Computed values

| formula | case | theory | remark | ¹¹B isotropic HFCC [MHz] | axial part b of the boron-11 hyperfine tensor (where A∥ = a + 2b) [MHz] | CQ(¹¹B) [MHz] | local spin population from Voronoi analysis [electrons] |
|---|---|---|---|---|---|---|---|
| zinc blende BN | (H(i) + H(i)) complex, charge +1, spin 1/2, about C3v symmetry, nucleus: B with 2 H at 1.31 to 1.42 Å and 3 N at 1.50 to 1.51 Å, 1.31 Å from the atom with the most spin | PBEsol on HSE06 geometries | this charge is never the stable one | 34.0 | 24.7 | 1.54 | 0.139 |